Calculated properties

Formula	Space group	System	Method	Remark	Equilibrium activation energy of diffusion by W vacancies, from its most stable site (W-rich) [eV]	Equilibrium activation energy of diffusion by W vacancies, from its most stable site (C-rich) [eV]
W2C	P-31m	dissolved Mg, rich limits set by the pure elements or spontaneous vacancies, ignoring other compounds	DFT (r2SCAN)	this method missed its lab check	4.54	4.49